Within DFT (PBE), the (11-20) surface of CoNiSi4 [R-3m] (5.7 Å film) is found to have a work function Φ of 4.84 eV. Within DFT (r2SCAN), the (10-10) NiSn2Zn surface [P-3m1] (14.4 Å film) is found to have a work function Φ of 4.47 eV. A two-dimensional crystal of PTe2Zr2 was studied in DFT (LDA), where its work function Φ equals 5.29 eV. The (010) surface of PtNiGe2 [Pmc21] (18.2 Å film) was studied in DFT (PBE), where its work function Φ equals 4.71 eV. the (001) AgCu2Sn surface [Cmcm] (4.4 Å film) was studied in DFT (LDA), where its work function Φ equals 4.77 eV. Within DFT (LDA), the (110) GaIn surface [Pm-3m] (12.5 Å film) is found to have a work function Φ of 4.15 eV. Within DFT (PBEsol), the (101) NiW surface [P4/mmm] (10.8 Å film) is found to have a work function Φ of 5.17 eV. the (11-20) CNbOV surface [R3m] (9.1 Å film) was studied in r²SCAN+rVV10, where its work function Φ equals 3.78 eV.